Q: What does PBEsol on rescaled r2SCAN geometries (VASP) give for C on B's site at the coherent twin boundary on (111) in BP in F-43m (a rotation twin, charge +1) (remark: not checked against measurements; uncertain by about 0.005 eV from the potential step across the fault)?
A: The segregation energy (on the site nearest the fault plane, negative if bound, from the side of the polar fault on which the guest's energy is lower) is 0.041 eV and the segregation energy (on the lowest site near the fault, negative if bound, from the side of the polar fault on which the guest's energy is lower) is 0.014 eV.

Task: estimate the r2SCAN (VASP) result for Br solute atom at an Se lattice site near the I2 SF on (0001) of hexagonal CdSe in No. 186 (q = +1) (remark: not checked against measurements; uncertain by about 0.01 eV from the potential step across the fault).
Answer: segregation energy (on the site nearest the fault plane, negative if bound, from the side of the polar fault on which the guest's energy is lower) 0.025 eV and segregation energy (on the lowest site near the fault, negative if bound, from the side of the polar fault on which the guest's energy is lower) 0.003 eV